Simulation summary

amorphous Ga-Zn oxide (Ga:Zn = 5:1), O atom (neighbours Ga at 1.81 Å (which has 4 O), Ga at 1.89 Å (5 O), Ga at 1.96 Å (5 O); 2.74 Å from the defect) at an O vacancy holding one H (charge +1; as H on metal; the missing O was bonded to 3 Ga; nearest metals Ga at 1.9 Å, Ga at 2.0 Å, Ga at 2.1 Å, Ga at 3.0 Å and Ga at 3.5 Å) by HSE06 on r²SCAN geometries (remark: such values missed their lab check; a learned potential made the glass) → oxygen-17 quadrupolar coupling C_Q 4.43 MHz, EFG tensor asymmetry 0.33